First-principles data

| Formula | Symmetry | lab value | Method | Bulk modulus B$_0$ [GPa] |
|---|---|---|---|---|
| fcc aluminium | - | bulk modulus = 75 GPa (293 K) | SevenNet-0 (machine-learned potential) | 81 |
| hexagonal tripotassium antimonide | - | - | PET-OMAD-S+D3(BJ) (machine-learned potential) | 14 |
| ZrVN$_2$ | P4/mmm | - | MACE-MPA-0 (machine-learned potential) | 230 |
| NaMgP | P4/nmm | - | r2SCAN | 41 |
| MgCoO$_2$ | R$\bar{3}$m | - | PET-OMat-S (machine-learned potential) | 145 |
| CrRu$_4$NbN$_6$ | P$\bar{3}$m1 | - | PET-OMat-S (machine-learned potential) | 279 |
| Ag$_3$Cu$_3$Al$_2$ | Pm | - | PET-OMAD-S (machine-learned potential) | 122 |
| MgAl | P$\bar{6}$m2 | - | MACE-MPA-0 (machine-learned potential) | 53 |